Computed values

| Compound | Space group | Case | Theory | Remark | Result | observed |
|---|---|---|---|---|---|---|
| ZrFeP | P-62m | - | PW91 | - | density of electronic states g(E) within roughly 0.2 eV on either side of the Fermi level 0.570 states/eV per atom; spin polarization around the Fermi energy -29.80 %; largest local magnetic moment (spin contribution) 1.140 μB | - |
| SnGeSe2 | Pmn21 | -0.8% biaxial strain in the (010) plane | rev-vdW-DF2 | doubtful: the gap is so narrow that the bands may be inverted | directionally averaged hole effective mass (harmonic mean) 0.213 m_e | - |
| NiPd2Zn | P4/mmm | - | AM05 | - | V/N 13.0 Å^3/atom | - |
| ordered HgSe0.5Te0.5 | P3m1 | ε_[11-20] = +2%, uniaxial | SevenNet-0 (machine-learned potential) | - | lowest zone-centre optic mode frequency (negative when imaginary) 16.63 cm-1 | - |
| α-beryllium sulphate | - | - | MACE-MPA-0 (machine-learned potential) | without LO-TO splitting | ω_max(Γ) 1066 cm-1 | - |
| ordered GeS0.25Se1.75 | Pm | - | r2SCAN+D3(BJ) | - | ΔH_f -0.19 eV per atom | - |
| zinc-blende InP | F-43m | - | GGA-PBEsol | - | cell parameter a 5.869 Å; density 4.789 g/cm3; average nearest-neighbour interatomic distance 2.542 Å; d_min(P–first shell) 2.542 Å; maximum first-shell bond length around phosphorus 2.542 Å | a = 5.9 Å (zincblende, 298 K), density = 4.81 g/cm³ (zincblende, 298 K) |
| Co2PdPtCu4 | P4mm | - | GGA-PBE | - | cell parameter a 2.683 Å; lattice parameter c 14.13 Å; density 10.99 g/cm3; average nearest-neighbour interatomic distance 2.555 Å; d_min(Pd–first shell) 2.613 Å; maximum first-shell bond length around palladium 2.683 Å | - |